DFT results

Y3Ta6ON11 [Cm], well-separated dopants / DFT (LDA) / density of states within about 0.4 eV of the Fermi energy 0.227 states/eV per atom